Calculated properties

r2SCAN+rVV10 predicts that monoclinic Ca3OTe2 (space group C2/c, #15) has an energy above hull (E_hull) of 61 meV/atom, a crystal binding energy relative to isolated atoms of 4.73 eV/atom, a mass per unit volume of 4.03 g/cm^3 and a formation energy with SOC of -2.311 eV/atom. r2SCAN+rVV10 gives rhombohedral CeNa3Pu3S8 (space group R-3m, #166) an energy above hull (E_hull) of 34 meV/atom, a crystal binding energy relative to isolated atoms of 4.82 eV/atom and a mass per unit volume of 5.34 g/cm^3.